Calculated properties

U2PN2 (P-3m1) | HSE06 hybrid DFT | theoretical band gap: 0.00 eV
ZrS3 (zirconium trisulfide) (Cmcm), at 3 GPa | HSE06+D3 | theoretical band gap: 1.69 eV; vs observed: ZrS3 (ZrSe3 type, P21/m) at ambient pressure: optical gap = 2.2 eV (optical absorption)
TlRbLa2O4 (P-6m2) | DSH | theoretical band gap: 3.71 eV
post-aragonite calcium carbonate (Pmmn), at 6 GPa | DFT-LDA | theoretical band gap: 4.16 eV